First-principles data

Task: estimate the DFT (r2SCAN) result for interstitial H near the interface of pseudomorphic In0.5Ga0.5As on InP(001) (7.0 Å into the InP from interface 1, bonded to 1 P at charge +1, bonded to 1 In at charge -1) (remark: one site in one model; one charge is only metastable; its depth differs with its charge; the same calculation in HSE06 missed its lab check).
Answer: transition level above valence band of In0.5Ga0.5As (+1/0) 0.88 eV, transition level above valence band of In0.5Ga0.5As (+1/-1) 0.59 eV and transition level above valence band of In0.5Ga0.5As (0/-1) 0.30 eV

Q: What does TASK give for interstitial O near the interface of Al2O3 on cation-terminated In0.5Ga0.5As(001) (0.8 Å into the In0.5Ga0.5As from interface 2, the lower cation-terminated (001) face of In0.5Ga0.5As against Al2O3, bonded to 1 As + 1 In at charge 0, bonded to 1 Ga + 2 In at charge -2) (remark: one site in one model; the same calculation in HSE06 missed its lab check)?
A: The transition level above valence band of In0.5Ga0.5As (0/-2) is 0.69 eV.